Calculated properties

formula & symmetry & system & theory & remark & result \\
\hline
cubic CoMn7 & Fm-3m & fixed CoNi7 cell & HSE12 & doubtful & lowest Γ-point phonon frequency excluding acoustic modes (imaginary reported as negative) -287.7 cm-1 \\
rhombohedral ordered Mg0.4Zn0.6S0.2Te0.8 & R3m & - & PET-OMAD-S+D3(BJ) (machine-learned potential) & - & lowest Γ-point phonon frequency excluding acoustic modes (imaginary reported as negative) 21.43 cm-1 \\
rhombohedral ordered Ga0.8Al0.2Sb & R3m & - & PBEsol & - & lowest Γ-point phonon frequency excluding acoustic modes (imaginary reported as negative) 31.97 cm-1; mean κ_lat (T = 300 K) 25.67 W/m·K; basal-plane (⊥ c) lattice thermal conductivity at room temperature 27.63 W/m·K; lattice thermal conductivity κ_L along c at room temperature 21.76 W/m·K; mean phonon thermal conductivity κ_ph at room temperature, excluding phonon-isotope scattering 26.21 W/m·K \\
triclinic ordered Sb2Se0.5S0.5 & P-1 & - & rVV10 & - & lowest Γ-point phonon frequency excluding acoustic modes (imaginary reported as negative) 32.47 cm-1 \\
rhombohedral Mg3BeSe2Te2 & R3m & - & HSE06 & - & lowest Γ-point phonon frequency excluding acoustic modes (imaginary reported as negative) 37.64 cm-1 \\
K2HfNbO6 & Fm-3m & - & PBEsol & - & lowest Γ-point phonon frequency excluding acoustic modes (imaginary reported as negative) 145.1 cm-1 \\
orthorhombic PF3 (phosphorus trifluoride) & Ama2 & P = 1 GPa & r2SCAN+D3(BJ) & - & lowest Γ-point phonon frequency excluding acoustic modes (imaginary reported as negative) 54.17 cm-1 \\
tetragonal LaFeMnSi2 & I-4m2 & - & PBEsol & - & lowest Γ-point phonon frequency excluding acoustic modes (imaginary reported as negative) 157.1 cm-1 \\
CdSnZn2Te4 & C2/m & - & r2SCAN & - & lowest Γ-point phonon frequency excluding acoustic modes (imaginary reported as negative) 34.15 cm-1 \\
cubic MgYAuGa & F-43m & - & PET-MAD-S 1.6 (machine-learned potential) & - & lowest Γ-point phonon frequency excluding acoustic modes (imaginary reported as negative) 72.70 cm-1 \\
rhombohedral HfNbMo3 & R3m & - & HSE06 & - & lowest Γ-point phonon frequency excluding acoustic modes (imaginary reported as negative) 156.8 cm-1 \\
orthorhombic Ti2VC3 & Immm & - & HISS & - & lowest Γ-point phonon frequency excluding acoustic modes (imaginary reported as negative) 233.4 cm-1 \\
cubic LiNbF6 (lithium hexafluoroniobate) & Fm-3m & - & LDA & - & lowest Γ-point phonon frequency excluding acoustic modes (imaginary reported as negative) -49.53 cm-1 \\
tetragonal La5TiIn2N2 & I4/mmm & - & SevenNet-0 (machine-learned potential) & - & lowest Γ-point phonon frequency excluding acoustic modes (imaginary reported as negative) -62.92 cm-1 \\
tetragonal CsHSe & I4mm & - & rev-vdW-DF2 & - & lowest Γ-point phonon frequency excluding acoustic modes (imaginary reported as negative) -39.62 cm-1 \\
MgCuF4 & P21/c & - & PBEsol & - & lowest Γ-point phonon frequency excluding acoustic modes (imaginary reported as negative) 76.46 cm-1 \\
tetragonal YAsTe & P4/nmm & - & MACE-MPA-0 (machine-learned potential) & - & lowest Γ-point phonon frequency excluding acoustic modes (imaginary reported as negative) -151.3 cm-1 \\
orthorhombic HfNbC & Fmmm & - & HSE06 & - & lowest Γ-point phonon frequency excluding acoustic modes (imaginary reported as negative) 120.4 cm-1 \\
tetragonal RbInS2 & I4/mcm & - & PBEsol & - & lowest Γ-point phonon frequency excluding acoustic modes (imaginary reported as negative) 63.37 cm-1; direction-averaged optical dielectric constant 4.937; mean long-wavelength refractive index 2.222; birefringence Δn (n_e − n_o) 0.304 \\
orthorhombic ordered Cd0.5Zn0.5Se & Pmc21 & - & PBEsol & - & lowest Γ-point phonon frequency excluding acoustic modes (imaginary reported as negative) 35.72 cm-1; mean κ_lat (T = 300 K) 5.824 W/m·K; mean phonon thermal conductivity κ_ph at room temperature, excluding phonon-isotope scattering 5.936 W/m·K \\
tetragonal YNiHgGe2 & I-4m2 & (001)-plane biaxial strain: +2.25%, cell clamped out of plane & r2SCAN & - & lowest Γ-point phonon frequency excluding acoustic modes (imaginary reported as negative) -26.02 cm-1 \\
cubic Ba3PCl3 & Pm-3m & - & PBEsol & - & lowest Γ-point phonon frequency excluding acoustic modes (imaginary reported as negative) 41.06 cm-1; birefringence Δn (n_e − n_o) 0.000 \\
rhombohedral molybdenum disulfide & - & +3% uniaxial strain parallel to [11-20] & GFN1-xTB (tight binding) & doubtful: it relaxed to a cell whose proportions differ from the given one's by over 8% & lowest Γ-point phonon frequency excluding acoustic modes (imaginary reported as negative) 230.0 cm-1 \\
MoNi & P4/mmm & - & HISS & - & lowest Γ-point phonon frequency excluding acoustic modes (imaginary reported as negative) 189.0 cm-1 \\